Calculated properties

hydroxylated m-HfO2(-111) with 2.3 terminal and 2.3 bridging OH groups per nm², band of the skeletal bend at C bonded to Mo and O (mixed with the skeletal bend at Mo bonded to five C and O; skeletal bend at O bonded to C and Hf; the highest in wavenumber of 3 such; 2 modes per cell) at the reacting site after the step Mo(CO)6 → Mo(CO)5* + CO, 1.3 nm² cell; GGA-PBEsol (remark: such values missed their lab check in r2SCAN+rVV10; the product may have lower forms); intensity-weighted average harmonic wavenumber: 535 cm-1
hydroxylated α-cristobalite SiO2(101) (single silanols, 4.9 OH/nm²), loss peak (mostly the O-H stretch of OH bonded to Si; the higher in wavenumber of 2 such) in the infrared difference spectrum (after less before, reacting groups only, field normal to the surface, 20 cm-1 line width) of the step O-SiH2I* + H2O → O-SiH2(OH)* + HI (earlier: SiH2I2 binds at O-H and loses I as HI), 1.6 nm² cell; r2SCAN+rVV10 (remark: such values missed their lab check in r2SCAN+rVV10; the product may have lower forms); ω_harm: 3838 cm-1
Si(001)-(2×1):H surface (termination intact outside the sites involved), band of the bend of GeH bonded to three Si (2 modes per cell) at the reacting site before the step I* + H* → HI(g) (at facing atoms of two dimer rows (Si-I and Ge-H)), 2.4 nm² cell; GGA-PBEsol; intensity-weighted average harmonic wavenumber: 539 cm-1
pristine (0001) face of beta-Si3N4, band of the skeletal bend at N bonded to two C and Hf (mixed with the skeletal bend at Hf bonded to four N and Si; one mode per cell) at the reacting site after the step Hf(NEtMe)4 → Hf(NEtMe)3* + NEtMe*, 1.5 nm² cell; r2SCAN+rVV10 (remark: such values missed their lab check in r2SCAN+rVV10; the product may have lower forms); ω_harm: 416 cm-1; harmonic vibrational frequency upon H-to-D isotopic substitution: 376 cm-1
germanium-I, Ge vacancy complexed with a H interstitial, at the measured lattice, charge -3, C3v symmetry, local vibrational mode: the highest of 2, mainly a stretch of Ge-H; RPBE (remark: the cell may be too small); vibrational wavenumber in the harmonic approximation using a cell with 64 sites and a single k point: 1855 cm-1
theta-alumina, H interstitial complexed with a H interstitial, charge 0, Cs symmetry, local vibrational mode: the 3rd highest of 5, a rattling of H2 mixed with its rotation, which is far from harmonic; HSE06 at r2SCAN's lattice; harmonic vibrational wavenumber: 1103 cm-1
monoclinic IGZO (InGaZnO4) (P2/m), N substitutional on O complexed with a Si substitutional on Ga, Ga and Zn ordered in rows, charge 0, C1 symmetry, local vibrational mode: the 2nd highest of 4, mainly a stretch of O-Si; r²SCAN (remark: its lab check passed, but had no case like this); harmonic vibrational wavenumber: 831 cm-1; harmonic frequency with the defect's ²⁸Si replaced by ³⁰Si: 822 cm-1; harmonic wavenumber after ¹⁴N → ¹⁵N isotopic substitution at the defect N atom: 830 cm-1; harmonic wavenumber after ¹⁶O → ¹⁸O isotopic substitution of one oxygen atom 1.66 Å from the defect's silicon: 809 cm-1
4H-SiC (P63mc), vanadium (V, which isn't a vacancy) on Si's site next to interstitial H, 4H polytype, charge +2, C3v symmetry, local vibrational mode: the only one found about its light atoms, mainly a stretch of C-H; PBEsol at r2SCAN's lattice (remark: further local modes may be missing); harmonic vibrational wavenumber: 3035 cm-1